DFT results

NaCl-type calcium telluride
functional: rev-vdW-DF2
computed lowest direct bandgap: 2.568 eV

β-sodium azide
functional: LDA
computed lowest direct bandgap: 4.296 eV

tetragonal PbTiO3 (P4mm), +2.4% biaxial strain in the (001) plane
functional: GW (G0W0@PBE)
computed lowest direct bandgap: 3.559 eV

NbN (niobium nitride) (I4₁md)
functional: GGA-PBE
computed lowest direct bandgap: 0.655 eV

HfSiC₂ (P3m1)
functional: B3LYP
computed lowest direct bandgap: 2.564 eV

cubic gallium phosphide, at a pressure of 8 GPa
functional: GGA-PBEsol
computed lowest direct bandgap: 2.479 eV
experimental value: GaP (F-43m) at ambient pressure: smallest direct gap 2.88 eV (0 K)

CuAu-ordered GaP₀.₅As₀.₅ (P4̄m2), (001) in-plane biaxial strain of +1.5%
functional: GW (G0W0@PBE)
computed lowest direct bandgap: 1.616 eV
experimental value: GaP0.5As0.5 (alloy, F-43m): smallest direct gap 2.04 eV (polycrystal, 1e+17 carriers per cm³, 300 K, electroreflectance)

rock-salt barium sulfide, (001) in-plane biaxial strain of +2%
functional: GW (G0W0@PBE)
computed lowest direct bandgap: 3.676 eV
experimental value: unstrained BaS (NaCl type, Fm-3m): smallest direct gap 3.94 eV (single crystal, 2 K, direct gap at X point)